Calculated properties

| Compound | Symmetry | System | Method | Remark | Result |
|---|---|---|---|---|---|
| InGaZnO4 (R3m) doped with antimony to 7.7×10²⁰ atoms/cm³ (6.25% of the gallium sites) | - | crystal with Ga and Zn in separate layers, periodic array of neutral dopants, at the undoped r2SCAN lattice, site symmetry 3m, no spin-orbit coupling | TASK on r2SCAN geometries | not checked against measurements; another form is close in energy, and other methods may prefer it | Ē(Sb p, CB) − E_VBM 5.32 eV; bottom of the Sb p level in the conduction band (above the valence band edge) 5.06 eV; E_top of the Sb p conduction-band level, E − E_VBM 5.49 eV; fractional occupation of the Sb p level in the CB 0.0 %; share on Sb of the Sb p level in the conduction band 31 % |
| the reaction (CH3)2NNH2* → CH3N(CH2)NH2* + H* on Ru(0001) precovered with 1.3 cod per nm² | - | 1.59 nm² cell, cod: 1,5-cyclooctadiene | optB88-vdW//rev-vdW-DF2 | the same calculation in rev-vdW-DF2 missed its lab check on clean surfaces' barriers; any barrier to entering the layer is left out | apparent activation barrier, referenced to the gas-phase reactant -0.74 eV |
| barium and molybdenum co-doped tetragonal-phase ZrO2 (P42/nmc), at 3.12% and 3.12% of cation sites, respectively | - | stress-free, one quasi-random Zr30BaMoO64 cell | r2SCAN+rVV10 | - | mean Born effective charge on Ba atoms 2.86 e; mean Born effective charge on Zr atoms 5.45 e; mean Born effective charge on Mo atoms 5.65 e; mean Born effective charge on O atoms -2.69 e |
| bare (100) surface of ZrN | - | ordered monolayer of the thiol C6H6S (R-SH → RS* + ½ H2, R = phenyl), 3.18 molecules per nm², 1 per cell | rev-vdW-DF2 | this kind of calculation missed its lab check; such tilts were far too large | tilt angle of the tails relative to the surface normal 63 degrees |
| monoclinic ZrO2 | - | Mn_Zr, net spin 1 μB at charge +2 and 2 μB at charge +1 | HISS | the spin is unsure; may be a broken-symmetry spin state; the host also self-traps holes; such values missed their lab check | vertical hole photoionization energy of the defect in charge state +2 2.24 eV |
| amorphous In-Ga-Zn oxide (In:Ga:Zn = 3:2:1) | - | O atom (bonded to 1 In, 2 Ga and 1 Zn; 3.32 Å from the defect) at an O vacancy (charge +2; the missing O was bonded to 2 In, 1 Ga and 1 Zn; nearest metals In at 2.5 Å, Zn at 2.5 Å, In at 2.6 Å, Ga at 3.1 Å and Ga at 3.1 Å) | LAK on r2SCAN geometries | such values missed their lab check; a learned potential made the glass; the sign means little, as η is near 1 | C_Q(¹⁷O) -2.45 MHz |
| reaction ScCp2* → Sc(cyclo[CCHCHCHCH])(Cp)* + H* on Sc/Si-terminated ScSi(010) (axes c < a < b) | - | - | rev-vdW-DF2 | this method missed its lab check | barrier height from the adsorbed reactant to the transition state 0.71 eV |
| reaction Ir(CH2CHCHCH2)(Cp)* → Ir(cyclo[CCHCHCHCH])(CH2CHCHCH2)* + H* on Ir(111) precovered with 1.9 (Cp) per nm² | - | 1.61 nm² cell | optB88-vdW//rev-vdW-DF2 | the same calculation in rev-vdW-DF2 missed its lab check on clean surfaces' barriers; the layer has a lower arrangement that the search missed | barrier height from the adsorbed reactant to the transition state 0.46 eV |
| alpha-quartz GeO2 | P3121 | N on O's site next to P on Ge's site, charge 0, C1 symmetry, local vibrational mode: the 5th highest of 7, in a phonon gap | r2SCAN | - | KE(O)/KE(mode) for O at 1.58 Å from defect P (maximum over 3 such atoms) 0.33; mode kinetic energy fraction on the defect P 0.15; mode kinetic energy fraction on the defect N 0.13; proportion of the vibrational mode's kinetic energy carried by an O neighbour 1.58 Å away from the P of the defect (2nd greatest share of 3 such neighbours) 0.09; fraction of the mode's kinetic energy on an O atom 1.58 Å from the defect's P (3rd largest fraction among 3 such atoms) 0.07; fraction of the mode's kinetic energy on a Ge atom 1.75 Å from the defect's N atom 0.04 |
| In_Hf near the a-HfO2/a-In3GaZn2O8 interface | - | 2.1 Å into the amorphous HfO2 from interface 2, at a site bonded to 7 O | r2SCAN | one site in one model; the glass itself may hold the carrier; involves a charge at which the stack's own anions bond to each other; the same calculation in HSE06 missed its lab check | (+1/-1) charge transition level above the a-In3GaZn2O8 VBM 0.30 eV |
| gallium zinc oxide (amorphous, 1 Ga per 1 Zn) | - | Zn atom (bonded to 4 O; 3.59 Å from the defect) at an O vacancy (charge +2; the missing O was bonded to 2 Ga and 1 Zn; nearest metals Ga at 1.8 Å, Zn at 2.5 Å, Ga at 2.6 Å, Ga at 2.7 Å and Ga at 3.4 Å) | r2SCAN | such values missed their lab check; a learned potential made the glass; includes a lasting rearrangement of the glass | ⁶⁷Zn quadrupole coupling C_Q (eQV_zz/h) 31.8 MHz; quadrupolar asymmetry parameter ηQ 0.81 |
| RuAl | No. 221 | random substitution of aluminum by niobium, 2.8 per 100 lattice sites, or 6% of the Al sites | LDA on PBEsol geometries | - | N(EF) 0.77 states/(eV atom) |
| wurtzite GaN | No. 186 | Zn_Ga-Be_i pair, in its lowest form at each charge | HSE06 | not checked against measurements | lowest eigenvalue of the elastic dipole tensor in charge state +1, with the Fermi level at the VBM (positive for lattice expansion) 6.3 eV; P2 (principal elastic dipole components ordered P1 ≤ P2 ≤ P3, positive = expansive), q = +1, EF = E_VBM 7.2 eV; largest elastic dipole eigenvalue at charge +1, Fermi energy at the valence-band maximum (positive if the lattice expands) 11.1 eV |
| TaN | P-6m2 | free-standing 3.05 nm thick (10-10) film, 24 atomic layers, unlike faces with the top one Ta-terminated, 300 K, current along [1-210] | RPBE on rescaled r2SCAN geometries | not checked against measurements | ballistic conductance per unit width at E − EF = -0.2 eV 13.5 G₀/nm; ballistic conductance per unit width at E − EF = -0.1 eV 12.0 G₀/nm; ballistic conductance per unit width at E − EF = +0.1 eV 8.86 G₀/nm; ballistic conductance per unit width at E − EF = +0.2 eV 6.85 G₀/nm |
| rock-salt PbSe | No. 225 | Na_Pb, with the pure elements as reservoirs | rev-vdW-DF2 with HSE06 band edges | not checked against measurements | defect formation energy E^f for a mid-gap Fermi level -1.00 eV; defect charge state q (EF at midgap) -1 e |
| Si3H8* → SiH3SiH2SiH2* + H* elementary reaction on Si-terminated CoSi2 ((111) facet) with 3.4 ethylcyclopentadienyl groups per nm² preadsorbed | - | 1.49 nm² cell | optB88-vdW//rev-vdW-DF2 | the same calculation in rev-vdW-DF2 missed its lab check on clean surfaces' barriers; the layer has a lower arrangement that the search missed; the barrier may be too high, as the path starts above the reactants' lowest state; the clean surface's cell may differ in width; the clean surface's value is doubtful | TS energy shift, covered minus clean surface, gas-referenced 1.66 eV |
| SiO2(101) (α-cristobalite, 4.9 single silanols/nm²) | - | reaction O-SiH2I* + H2O2 → O-SiHI(OH)* + H2O (oxidant's insertion; following O-H* + SiH2I2 → O-SiH2I* + HI; the grafted Si is bonded to one O of the surface), 1.63 nm² cell | transition-state theory on rev-vdW-DF2//r2SCAN+rVV10 | not checked against measurements; a lower path may exist; other bonds change too | log10 of the first-order rate constant in s⁻¹ for barrier crossing from the adsorbed state at 300 °C 9.3; log10 of the first-order rate constant in s⁻¹ for barrier crossing from the adsorbed state at 400 °C 9.7 |
| gas-phase dissociative ionization e⁻ + Ti(MeCp)H3 → Ti(MeCp)H2⁺ (rearranged) + H + 2 e⁻ | - | - | CCSD(T)//ωB97X-D3(BJ) | not checked against measurements; some of this molecule's thresholds have a large triples correction | thermochemical reaction threshold ΔE(0 K) 8.98 eV |
| the reaction Al(CH3)2BrCl* → Al(CH3)2Cl* + Br* on Al-terminated D023-ZrAl3(110) | - | - | harmonic transition-state theory on RPBE//rev-vdW-DF2 | DFT didn't follow the whole path | lg(k_fwd/s⁻¹) at 200 °C 7.4; lg(k_fwd/s⁻¹) at 300 °C 8.3; lg(k_fwd/s⁻¹) at 400 °C 9.0; 300 °C reverse rate constant per site at unit coverages, log10(k/s⁻¹) 6.7 |
| interstitial H near the interface of SiO2 on Si(110) | - | 5.2 Å into the amorphous SiO2 from interface 2, bonded to 1 O at charge +1, bonded to 1 Si at charge -1 | r2SCAN | one site in one model; shallow levels aren't counted | most stable charge state over the full Si bandgap 1 e |
| indium zinc oxide (amorphous, 5 In per 1 Zn) | - | In atom (bonded to 6 O; 3.81 Å from the defect) at interstitial H (charge -1; as H on metal; nearest metals In at 1.9 Å, In at 1.9 Å, In at 3.1 Å, In at 3.3 Å and Zn at 3.4 Å) | HSE06 on r2SCAN geometries | such values missed their lab check, which had only other elements; a learned potential made the glass; usually not the lowest form at this charge | C_Q(¹¹⁵In) 227 MHz |
| solid Os(C11H16)(acac)2 (C11H16 has SMILES CC1=CCC2CC1CC=C2C) | - | molecular crystal, space group C2/c, 4 formula units per primitive cell, hypothetical packing copied from the Ru analogue | rev-vdW-DF2 | this method missed its lab check on differences between like compounds; this functional's sublimation energies depend on the pseudopotentials | electronic energy change on sublimation (no vibrational terms) 128.6 kJ/mol; heat of sublimation at 298 K (approximated as static energy − 2RT) 123.6 kJ/mol; negative of the intermolecular contribution to the lattice energy (−U_inter) 134.3 kJ/mol; molecular relaxation energy (gas-phase minimum minus isolated molecule at its crystal geometry) -5.7 kJ/mol |
| Mo3Si | No. 223 | Al solute, rich limits set by the pure elements or spontaneous vacancies, ignoring other compounds | optB86b-vdW on r2SCAN geometries | not checked against measurements; this route is in doubt | activation energy for interstitial diffusion at equilibrium under Mo-rich conditions, referenced to the most stable site 8.09 eV; activation energy for interstitial diffusion at equilibrium under Si-rich conditions, referenced to the most stable site 6.86 eV |
| the reaction Co(iPr-amd)2(g) → Co(s) + 15/2 C(s) + 2 N2(g) + 17/2 CH4(g) | - | iPr-amd: N,N'-diisopropylacetamidinate | r2SCAN+rVV10//rev-vdW-DF2 | this method missed its lab check, putting depositions too far uphill | ΔEel for the reaction -3.90 eV; reaction Gibbs energy at 200 °C with all gaseous species at partial pressures of 1 bar -10.94 eV; reaction Gibbs energy at 300 °C with all gaseous species at partial pressures of 1 bar -12.23 eV; reaction Gibbs energy at 400 °C with all gaseous species at partial pressures of 1 bar -13.49 eV |